r2SCAN+rVV10 shifted to the HSE06 gap gives BaLaAuSeS2 (space group Cmcm) a calculated onset above band gap of 0.17 eV, an onset of direct absorption at 10 per μm of 3.19 eV, a direct absorption at 589 nm of 0.00 per μm and an efficiency of an ideal solar cell 0.5 μm thick by direct absorption of 9.8 %. r2SCAN+SOC predicts that KCdSbBr6 (space group P312) has a valence spin splitting of 15 meV and a conduction spin splitting of 350 meV. r2SCAN+rVV10 predicts that HgGaAlSe4 (space group I-4) has a calculated band gap of 1.81 eV. r2SCAN meta-GGA predicts that Sr2CuAl2 (space group Immm) has a unscreened plasma energy of free electrons of 3.56 eV, a least unscreened plasma energy over polarisations of 2.15 eV, a lowest plasmon of 11.15 eV, a plasmonic quality −ε1/ε2 at 633 nm of 0.32, a sunlight absorbed by an opaque piece of 42 % and a daylight through a 10 nm film of 34 %.